First-principles data

| crystal | system | functional | remark | result |
|---|---|---|---|---|
| α-cristobalite SiO2(101) with 4.9 single silanols per nm² | band of the Si-O stretch of OH bonded to Si (mixed with the motion of the slab's own bonds; the higher in wavenumber of 2 such; 2 modes per cell) at the reacting site after the step O-SiMe3* + HfCl4 → O-HfCl3* + SiMe3Cl (earlier: SiMe3(NMe2) binds at O-H and loses NMe2 as HNMe2), 1.6 nm² cell | PBEsol | not checked against measurements; the product may have lower forms; rough, from few k-points | infrared intensity (per cell, summed over both in-plane directions) 170 km/mol |
| (111)-oriented silicon with hydrogen surface termination outside the reaction site | band of the Ge-Cl stretch of Cl bonded to Ge (one mode per cell) at the reacting site before the step Cl* + H* → HCl(g) (at two neighbouring top atoms (Ge-Cl and Ge-H)), 1.2 nm² cell | r2SCAN+rVV10 | not checked against measurements | infrared intensity (per cell, field normal to the surface) 15 km/mol |